DFT results

| Formula | Space group | Theory | Theoretical Eg [eV] |
|---|---|---|---|
| monoclinic Mg2CdCaS4 | Cm | HSE06@PBE | 3.47 |
| TaTi2PtSi4 | Pmmm | DFT (PBEsol) | 0.00 |